DFT results

1. GaPdMg [P-6m2]: DFT (r2SCAN) plasma frequency 6.51 eV, rms band velocity at the Fermi level 10.2 ×10⁵ m/s, ρ_0λ product 12.1 ×10⁻¹⁶ Ω m², smallest intraband plasma frequency 4.96 eV, plasma frequency along the direction where it is highest 7.16 eV, product of resistivity and electron mean free path along the most favourable axis 10.2 ×10⁻¹⁶ Ω m²
2. RhGe13Si17P [P1]: DFT (r2SCAN) plasma frequency 0.35 eV, rms band velocity at the Fermi level 2.25 ×10⁵ m/s, smallest intraband plasma frequency 0.17 eV, plasma frequency along the direction where it is highest 0.47 eV, product of resistivity and electron mean free path along the most favourable axis 610 ×10⁻¹⁶ Ω m²
3. Zn2Ni2Mn [C2/m]: DFT (r2SCAN) plasma frequency 6.00 eV, rms band velocity at the Fermi level 6.46 ×10⁵ m/s, ρ_0λ product 9.63 ×10⁻¹⁶ Ω m², smallest intraband plasma frequency 5.82 eV, plasma frequency along the direction where it is highest 6.10 eV, product of resistivity and electron mean free path along the most favourable axis 9.07 ×10⁻¹⁶ Ω m²
4. Ni2YTe3 [P2_1/m]: DFT (r2SCAN) plasma frequency 2.81 eV, rms band velocity at the Fermi level 3.11 ×10⁵ m/s, ρ_0λ product 20.9 ×10⁻¹⁶ Ω m², smallest intraband plasma frequency 1.72 eV, plasma frequency along the direction where it is highest 3.89 eV, product of resistivity and electron mean free path along the most favourable axis 11.8 ×10⁻¹⁶ Ω m²
5. Ti2Ta3Ge3 [P63/mcm]: DFT (r2SCAN) plasma frequency 2.86 eV, rms band velocity at the Fermi level 2.34 ×10⁵ m/s, ρ_0λ product 16.1 ×10⁻¹⁶ Ω m², smallest intraband plasma frequency 1.99 eV, plasma frequency along the direction where it is highest 4.07 eV, product of resistivity and electron mean free path along the most favourable axis 9.31 ×10⁻¹⁶ Ω m²
6. Pd4CoFe3 [C2/m]: DFT (r2SCAN) plasma frequency 5.98 eV, rms band velocity at the Fermi level 6.69 ×10⁵ m/s, ρ_0λ product 11.5 ×10⁻¹⁶ Ω m², smallest intraband plasma frequency 5.78 eV, plasma frequency along the direction where it is highest 6.26 eV, product of resistivity and electron mean free path along the most favourable axis 10.1 ×10⁻¹⁶ Ω m²
7. CuCo2 [P-3m1]: DFT (r2SCAN) plasma frequency 7.04 eV, rms band velocity at the Fermi level 6.45 ×10⁵ m/s, ρ_0λ product 7.68 ×10⁻¹⁶ Ω m², smallest intraband plasma frequency 6.65 eV, plasma frequency along the direction where it is highest 7.22 eV, product of resistivity and electron mean free path along the most favourable axis 7.11 ×10⁻¹⁶ Ω m²
8. Ga3IrRh2Ti3 [P-62m]: DFT (r2SCAN) plasma frequency 1.68 eV, rms band velocity at the Fermi level 2.52 ×10⁵ m/s, ρ_0λ product 50.8 ×10⁻¹⁶ Ω m², smallest intraband plasma frequency 1.60 eV, plasma frequency along the direction where it is highest 1.72 eV, product of resistivity and electron mean free path along the most favourable axis 49.8 ×10⁻¹⁶ Ω m²
9. Zn2Rh3Sc2 [C2/m]: DFT (r2SCAN) plasma frequency 4.05 eV, rms band velocity at the Fermi level 4.87 ×10⁵ m/s, ρ_0λ product 15.6 ×10⁻¹⁶ Ω m², smallest intraband plasma frequency 3.49 eV, plasma frequency along the direction where it is highest 4.90 eV, product of resistivity and electron mean free path along the most favourable axis 11.1 ×10⁻¹⁶ Ω m²
10. Au12PtMg6 [R-3]: DFT (r2SCAN) plasma frequency 4.92 eV, rms band velocity at the Fermi level 7.84 ×10⁵ m/s, ρ_0λ product 16.7 ×10⁻¹⁶ Ω m², smallest intraband plasma frequency 4.55 eV, plasma frequency along the direction where it is highest 5.59 eV, product of resistivity and electron mean free path along the most favourable axis 13.0 ×10⁻¹⁶ Ω m²
11. IrMg2Si2 [C2/m]: DFT (r2SCAN) plasma frequency 4.02 eV, rms band velocity at the Fermi level 6.38 ×10⁵ m/s, ρ_0λ product 20.4 ×10⁻¹⁶ Ω m², smallest intraband plasma frequency 3.11 eV, plasma frequency along the direction where it is highest 4.99 eV, product of resistivity and electron mean free path along the most favourable axis 14.1 ×10⁻¹⁶ Ω m²
12. Sn3ZnRh4Sr2 [P-4m2]: DFT (r2SCAN) plasma frequency 3.78 eV, rms band velocity at the Fermi level 5.21 ×10⁵ m/s, ρ_0λ product 18.3 ×10⁻¹⁶ Ω m², smallest intraband plasma frequency 3.04 eV, plasma frequency along the direction where it is highest 4.10 eV, product of resistivity and electron mean free path along the most favourable axis 15.5 ×10⁻¹⁶ Ω m²
13. Cu2Cr3TaS8 [Pm]: DFT (r2SCAN) plasma frequency 1.05 eV, rms band velocity at the Fermi level 2.09 ×10⁵ m/s, ρ_0λ product 109 ×10⁻¹⁶ Ω m², smallest intraband plasma frequency 0.23 eV, plasma frequency along the direction where it is highest 1.76 eV, product of resistivity and electron mean free path along the most favourable axis 41.2 ×10⁻¹⁶ Ω m²
14. YMgAu2 [P4/mmm]: DFT (r2SCAN) plasma frequency 6.44 eV, rms band velocity at the Fermi level 8.69 ×10⁵ m/s, ρ_0λ product 10.8 ×10⁻¹⁶ Ω m², smallest intraband plasma frequency 6.40 eV, plasma frequency along the direction where it is highest 6.51 eV, product of resistivity and electron mean free path along the most favourable axis 9.89 ×10⁻¹⁶ Ω m²
15. Ga3ZnY2 [Imm2]: DFT (r2SCAN) plasma frequency 4.58 eV, rms band velocity at the Fermi level 5.69 ×10⁵ m/s, ρ_0λ product 14.3 ×10⁻¹⁶ Ω m², smallest intraband plasma frequency 4.38 eV, plasma frequency along the direction where it is highest 4.75 eV, product of resistivity and electron mean free path along the most favourable axis 12.4 ×10⁻¹⁶ Ω m²
16. Zn2AgMg4 [R-3m]: DFT (r2SCAN) plasma frequency 6.94 eV, rms band velocity at the Fermi level 10.7 ×10⁵ m/s, ρ_0λ product 11.5 ×10⁻¹⁶ Ω m², smallest intraband plasma frequency 6.49 eV, plasma frequency along the direction where it is highest 7.16 eV, product of resistivity and electron mean free path along the most favourable axis 10.7 ×10⁻¹⁶ Ω m²
17. RhCuSr2O6 [I4/m]: DFT (r2SCAN) plasma frequency 2.01 eV, rms band velocity at the Fermi level 3.02 ×10⁵ m/s, ρ_0λ product 42.7 ×10⁻¹⁶ Ω m², smallest intraband plasma frequency 1.72 eV, plasma frequency along the direction where it is highest 2.49 eV, product of resistivity and electron mean free path along the most favourable axis 33.0 ×10⁻¹⁶ Ω m²
18. Zn4IrZr5 [P4/mmm]: DFT (r2SCAN) plasma frequency 2.85 eV, rms band velocity at the Fermi level 3.58 ×10⁵ m/s, ρ_0λ product 23.3 ×10⁻¹⁶ Ω m², smallest intraband plasma frequency 1.80 eV, plasma frequency along the direction where it is highest 3.24 eV, product of resistivity and electron mean free path along the most favourable axis 18.7 ×10⁻¹⁶ Ω m²
19. Mg2Ir2Ge [C2/c]: DFT (r2SCAN) plasma frequency 1.77 eV, rms band velocity at the Fermi level 3.90 ×10⁵ m/s, ρ_0λ product 68.6 ×10⁻¹⁶ Ω m², smallest intraband plasma frequency 1.33 eV, plasma frequency along the direction where it is highest 2.27 eV, product of resistivity and electron mean free path along the most favourable axis 42.6 ×10⁻¹⁶ Ω m²
20. Ni5CuAl4 [P4/mmm]: DFT (r2SCAN) plasma frequency 5.71 eV, rms band velocity at the Fermi level 5.98 ×10⁵ m/s, ρ_0λ product 9.45 ×10⁻¹⁶ Ω m², smallest intraband plasma frequency 4.64 eV, plasma frequency along the direction where it is highest 6.18 eV, product of resistivity and electron mean free path along the most favourable axis 7.97 ×10⁻¹⁶ Ω m²
21. BaInBi4 [F-43m]: r²SCAN+rVV10 plasma frequency 5.30 eV, rms band velocity at the Fermi level 9.28 ×10⁵ m/s, ρ_0λ product 16.7 ×10⁻¹⁶ Ω m²
22. Ag13Pd2 [P-1]: DFT (r2SCAN) plasma frequency 7.02 eV, rms band velocity at the Fermi level 10.9 ×10⁵ m/s, ρ_0λ product 11.5 ×10⁻¹⁶ Ω m², smallest intraband plasma frequency 6.49 eV, plasma frequency along the direction where it is highest 7.55 eV, product of resistivity and electron mean free path along the most favourable axis 10.3 ×10⁻¹⁶ Ω m²
23. Al2NbHf3 [P-3m1]: DFT (r2SCAN) plasma frequency 2.70 eV, rms band velocity at the Fermi level 2.48 ×10⁵ m/s, ρ_0λ product 18.4 ×10⁻¹⁶ Ω m², smallest intraband plasma frequency 2.48 eV, plasma frequency along the direction where it is highest 3.09 eV, product of resistivity and electron mean free path along the most favourable axis 15.3 ×10⁻¹⁶ Ω m²
24. NiBaGe [C2/m]: DFT (r2SCAN) plasma frequency 2.64 eV, rms band velocity at the Fermi level 3.43 ×10⁵ m/s, ρ_0λ product 26.8 ×10⁻¹⁶ Ω m², smallest intraband plasma frequency 1.92 eV, plasma frequency along the direction where it is highest 3.25 eV, product of resistivity and electron mean free path along the most favourable axis 19.9 ×10⁻¹⁶ Ω m²
25. ZnMg16Ba2 [R3m]: DFT (r2SCAN) plasma frequency 3.09 eV, rms band velocity at the Fermi level 4.20 ×10⁵ m/s, ρ_0λ product 23.5 ×10⁻¹⁶ Ω m², smallest intraband plasma frequency 2.90 eV, plasma frequency along the direction where it is highest 3.44 eV, product of resistivity and electron mean free path along the most favourable axis 19.3 ×10⁻¹⁶ Ω m²
26. YSc3Ni2 [C2/m]: DFT (r2SCAN) plasma frequency 2.02 eV, rms band velocity at the Fermi level 2.11 ×10⁵ m/s, ρ_0λ product 27.2 ×10⁻¹⁶ Ω m², smallest intraband plasma frequency 1.70 eV, plasma frequency along the direction where it is highest 2.48 eV, product of resistivity and electron mean free path along the most favourable axis 18.9 ×10⁻¹⁶ Ω m²
27. MgIr3(SO4)6 [R3]: DFT (r2SCAN) plasma frequency 0.36 eV, rms band velocity at the Fermi level 0.47 ×10⁵ m/s, ρ_0λ product 216 ×10⁻¹⁶ Ω m², smallest intraband plasma frequency 0.34 eV, plasma frequency along the direction where it is highest 0.39 eV, product of resistivity and electron mean free path along the most favourable axis 206 ×10⁻¹⁶ Ω m²
28. Ga4Ca3Ge6 [C2/m]: DFT (r2SCAN) plasma frequency 1.64 eV, rms band velocity at the Fermi level 5.04 ×10⁵ m/s, ρ_0λ product 100 ×10⁻¹⁶ Ω m², smallest intraband plasma frequency 0.61 eV, plasma frequency along the direction where it is highest 2.55 eV, product of resistivity and electron mean free path along the most favourable axis 44.4 ×10⁻¹⁶ Ω m²
29. FeMn3N [Cmmm]: DFT (r2SCAN) plasma frequency 1.90 eV, rms band velocity at the Fermi level 1.82 ×10⁵ m/s, ρ_0λ product 26.7 ×10⁻¹⁶ Ω m², smallest intraband plasma frequency 1.69 eV, plasma frequency along the direction where it is highest 2.14 eV, product of resistivity and electron mean free path along the most favourable axis 22.2 ×10⁻¹⁶ Ω m²
30. Zn3Pt4Sr2Ge [P-4m2]: DFT (r2SCAN) plasma frequency 4.43 eV, rms band velocity at the Fermi level 6.03 ×10⁵ m/s, ρ_0λ product 16.1 ×10⁻¹⁶ Ω m², smallest intraband plasma frequency 2.74 eV, plasma frequency along the direction where it is highest 5.07 eV, product of resistivity and electron mean free path along the most favourable axis 12.5 ×10⁻¹⁶ Ω m²
31. Rh6Mn2B [Fm-3m]: DFT (r2SCAN) plasma frequency 4.02 eV, rms band velocity at the Fermi level 3.38 ×10⁵ m/s, ρ_0λ product 11.1 ×10⁻¹⁶ Ω m²
32. Al5PtCe [P4/mmm]: DFT (r2SCAN) plasma frequency 3.39 eV, rms band velocity at the Fermi level 4.37 ×10⁵ m/s, ρ_0λ product 21.7 ×10⁻¹⁶ Ω m², smallest intraband plasma frequency 1.28 eV, plasma frequency along the direction where it is highest 4.05 eV, product of resistivity and electron mean free path along the most favourable axis 15.8 ×10⁻¹⁶ Ω m²